Simulation summary

Q: What does PBEsol on HSE06 geometries give for an aluminum vacancy defect complexed with a nitrogen vacancy defect (Vac_Al–Vac_N) in wurtzite aluminum nitride (charge -1, spin 1/2, about Cs symmetry, nucleus: N with 4 Al at 1.85 to 1.91 Å, 1.85 Å from the atom with the most spin, mean of 2 alike, the higher in isotropic coupling's size of 2 such)?
A: The ¹⁴N isotropic hyperfine coupling constant is 6.49 MHz, the dipolar hyperfine coupling T of ¹⁴N (A∥ = A_iso + 2T) is 1.70 MHz, the ¹⁴N NQCC is 0.32 MHz and the integrated spin magnetization in the atom's Voronoi volume is 0.036 electrons.

Q: What does PBEsol on HSE06 geometries give for a gold interstitial defect (Au_i) in β-silicon nitride (charge -2, spin 1/2, about Cs symmetry, nucleus: N with 3 Si at 1.69 to 1.82 Å, 1.82 Å from the atom with the most spin, mean of 2 alike) (remark: this charge is never the stable one)?
A: The ¹⁴N isotropic hyperfine coupling constant is 25.6 MHz, the dipolar hyperfine coupling T of ¹⁴N (A∥ = A_iso + 2T) is 1.70 MHz, the ¹⁴N NQCC is -1.97 MHz and the integrated spin magnetization in the atom's Voronoi volume is 0.048 electrons.

Task: estimate the r2SCAN on HSE06 geometries result for a nitrogen vacancy defect complexed with a hydrogen interstitial defect (Vac_N–H_i) in hexagonal gallium nitride (charge +1, spin 1/2, about Cs symmetry, nucleus: N with 4 Ga at 1.92 to 1.95 Å, 1.92 Å from the atom with the most spin, mean of 4 alike) (remark: this charge is never the stable one; in a test radical the isotropic part was over 25% off the all-electron value).
Answer: ¹⁴N isotropic hyperfine coupling constant 20.9 MHz and dipolar hyperfine coupling T of ¹⁴N (A∥ = A_iso + 2T) 2.75 MHz

Task: estimate the DFT-HSE06 result for an oxygen vacancy defect complexed with a silicon vacancy defect (Vac_O–Vac_Si) in disilicon dinitride oxide [Cmc2_1, #36] (charge -1, spin 1/2, about C1 symmetry, nucleus: N with 2 Si at 1.69 Å, with the most spin).
Answer: ¹⁴N isotropic hyperfine coupling constant 50.0 MHz, dipolar hyperfine coupling T of ¹⁴N (A∥ = A_iso + 2T) 36.4 MHz, ¹⁴N NQCC 5.08 MHz, quadrupolar asymmetry parameter ηQ 0.63, integrated spin magnetization in the atom's Voronoi volume 0.780 electrons and site-projected net spin of s character (PAW sphere) 0.027 electrons